With PBEsol, we obtain for orthorhombic CuFrS [Cmcm] a calculated minimum direct band gap of 1.435 eV. Calculations on trigonal GeSn₂C₃ [P3m1] with MACE-MPA-0 (machine-learned potential) (remark: without LO-TO splitting) yield a maximum zone-center phonon frequency (no LO-TO splitting) of 609 cm^-1. Calculations on tetragonal Ir₂LaB₂N [I4/mmm] with r2SCAN yield a DOS within ~0.2 eV of EF of 0.164 states/eV per atom. Calculations on LiSrP [P-6m2] (-1.2% biaxial strain in the (11-20) plane) with CHGNet 0.3.0 (machine-learned potential) yield a cell volume per atom of 22.6 Å³/atom. Calculations on hexagonal Ir₂Si₃ [P6₃/mmc] with HSE06 yield an E_form of -0.65 eV atom⁻¹. With PBEsol, we obtain for rhombohedral ZnK₂Cs₂P₂ [R-3m] a bulk modulus B of 15 GPa. Calculations on rhombohedral AgMgCl₃ [R-3] (+3% biaxial strain parallel to (0001)) with PBEsol+D3(BJ) yield a cell volume per atom of 20.8 Å³/atom. Calculations on hexagonal Ag₃Au₂Mg₃ [P-62m] with AM05 yield a cell volume per atom of 17.7 Å³/atom. With HISS, we obtain for orthorhombic Cd₂MgSe₃ [Cmc2₁] (+2% biaxial strain parallel to (001)) a calculated minimum direct band gap of 2.541 eV, a strain-induced change in total energy of 5.979 meV atom⁻¹ and an average in-plane stress (tensile positive) of 1.701 GPa. Calculations on tetragonal ordered NaIn₀.₅Ga₀.₅Se₂ [I-4] with PET-MAD-S 1.6 (machine-learned potential) yield an E_form of -1.01 eV atom⁻¹. With PBEsol, we obtain for rhombohedral ordered Ba₀.₅Sr₀.₅Te [R3m] (remark: without LO-TO splitting) a maximum zone-center phonon frequency (no LO-TO splitting) of 142 cm^-1. With r2SCAN, we obtain for ZrAuAl [Amm2] (remark: doubtful: the cells may differ in a second way, such as a distortion that only some of them made, so their differences needn't come from the stated change) a cell length a of 3.263 Å, a b-axis lattice constant of 4.426 Å, a c of 7.670 Å and a mean nearest-neighbour (NN) spacing of 2.714 Å. Calculations on trigonal Sn₇Ge₃PbSi [P3m1] (at 3 GPa) with HSE06 yield a DOS within ~0.4 eV of EF of 0.038 states/eV per atom. Calculations on Zr2S4Br3Cl [P1] with DD-r2SCANH yield a calculated minimum direct band gap of 3.086 eV. Calculations on cubic ordered Hf₀.₂₅Zr₀.₇₅N [Pm-3m] with r2SCAN yield a λep of 0.858 and an electron MFP at 300 K of 4.688 nm. With HSE12s, we obtain for monoclinic V₂Se₅ [C2/c] (remark: doubtful) a cell volume per atom of 22.0 Å³/atom. With r2SCAN-L, we obtain for hexagonal InBaBO₃F₂ [P6₃/m] a conduction-band effective mass of 0.52 m0. With MGGAC, we obtain for orthorhombic PtLa₂Si₃ [Pmm2] a calculated bandgap energy of 0.00 eV. With r2SCAN+D3(BJ), we obtain for monoclinic Zr₂HfS₂Se₂Te₂ [Cm] (+2.4% (001) biaxial strain, out-of-plane dimension fixed) a calculated bandgap energy of 0.00 eV. Calculations on cubic Ag₅Sr [F-43m] with WC yield a DOS within ~0.4 eV of EF of 0.445 states/eV per atom. Calculations on orthorhombic MoNbSiGe [Pmm2] with HSE06 yield an E_form of -0.25 eV atom⁻¹. With HSE06, we obtain for rhombohedral HgCa₂O₃ [R-3m] a calculated minimum direct band gap of 3.988 eV. Calculations on Cs4BeAs2 [R-3m] with LAK yield a calculated bandgap energy of 1.12 eV. With r2SCAN+D3(BJ), we obtain for VSn2S5Se [P3m1] (on the lattice of ZrSn2S5Se) a DOS within ~0.2 eV of EF of 0.230 states/eV per atom, a spin polarization ratio near the Fermi energy of 84.58 % and a largest local spin magnetic moment μ_spin of 1.430 Bohr magnetons.